DFT results

TASK gives the (110) surface of AgHS (Ama2) (10.8 Å film) an ionization potential (IP) of 5.44 eV.
GGA-PBEsol gives the (11-20) surface of Al2BP2As (P3m1) (7.4 Å film) an ionization potential (IP) of 5.39 eV.